First-principles data

DFT-PBEsol gives P substituting for Ni at the Σ3 (111)[11̄0] symmetric tilt grain boundary in NiAl with the CsCl structure (solute concentration at the boundary of 1 atom/0.57 nm²) (remark: not checked against measurements) a min E_seg vs. substitutional solute in bulk NiAl (E_seg < 0: segregation favored) of -1.34 eV.
ωB97X-D3(BJ) predicts that the gas-phase reaction Ru(dmbd)(CO)2 + Si(OH)(NH2)3 → RuH(OSi(NH2)3)(dmbd)(CO)2 (second reactant: a molecular model of a silanol on nitride; surface modeled: silicon nitride; dmbd: 2,3-dimethylbutadiene) has an activation entropy at 298 K and 1 bar relative to the separated reactants on the singlet surface of -204.1 J/(mol K) and a ZPE contribution to ΔH‡ relative to the separated reactants on the singlet surface of -6.6 kJ/mol.
ωB97M-V//ωB97X-D3(BJ) predicts that gaseous Co(SiCl3) (name: (trichlorosilyl)cobalt) has a Co 3d component of the MO emptied upon vertical ionization of 98 % and a root-mean-square radius of the orbital emptied on vertical ionisation of 0.8 angstrom.
r²SCAN + harmonic transition-state theory gives Hᵢ diffusion in TiSi₂ (titanium disilicide) (Fddd, #70) (no tunneling, with a the shortest axis and c the longest, in the fastest direction, along [010], under 1 bar of H2, as if the solution stayed dilute and no compound formed) (remark: not checked against measurements) a log₁₀ of the permeability Φ (atoms m⁻¹ s⁻¹) at 100 °C of 6.2, a log₁₀ of the permeability Φ (atoms m⁻¹ s⁻¹) at 400 °C of 12.0 and a log₁₀ of the permeability Φ (atoms m⁻¹ s⁻¹) at 800 °C of 14.8.
hybrid DFT (HSE06) predicts that a regular O atom near the interface of amorphous HfO2 on amorphous In2O3 (6.5 Å into the amorphous In2O3 from interface 2, total charge +1, reaction: O-H → H on another O, sought towards the channel's middle) (remark: one path at one site in one model; may include a change elsewhere in the stack; the start is hardly a minimum; not checked against measurements) has a forward energy barrier of 0.00 eV and an energy change of the reaction (products minus reactants) of -1.05 eV.
RPBE//rev-vdW-DF2 gives SiHCl* → SiH* + Cl* on the Si-terminated TaSi₂(101̄2) surface a reaction barrier measured from the adsorbed reactant of 0.74 eV.
r²SCAN+rVV10//rev-vdW-DF2 predicts that the reaction CH* → C* + H* on Ni-terminated δ-Ni2Si(100) (axes b < a < c) (remark: not checked against measurements) has a reaction energy with each species adsorbed separately of 0.60 eV.
PBEsol on r²SCAN+rVV10 geometries predicts that rutile-structured TiO₂ ((111) film coherently strained to RhO₂, space group C2/m, ideal rutile axes with a ≤ b) (remark: this method missed its lab check; its symmetry isn't settled) has an ε∞,aa of 7.33, a high-frequency dielectric constant along b of 7.33 and an optical-frequency dielectric constant for E ∥ c of 8.61.